Computed values

r²SCAN+rVV10 gives an unsupported 8-cation-layer HfO2 (112) slab cleaved from the tetragonal P42/nmc phase (indices w.r.t. 3.6×3.6×5.2 Å cell, 2×1 in-plane repeat, clean) (remark: not checked against measurements; it may have no barrier to the lower form; only metastable) an in-plane cation–anion polar displacement magnitude δ∥ at the film center of 0.037 Å and a mid-film cation–anion polar displacement (out-of-plane magnitude) of 0.000 Å.

r²SCAN+rVV10 predicts that an isolated slab with 2 metal-atom layers built from bulk P21/c Hf0.5Zr0.5O2 in the (001) orientation (alternately stacked hafnium and zirconium planes, uncoated) (remark: not checked against measurements; it may have no barrier to the lower form; only metastable) has an in-plane cation–anion polar displacement magnitude δ∥ at the film center of 0.060 Å and a mid-film cation–anion polar displacement (out-of-plane magnitude) of 0.014 Å.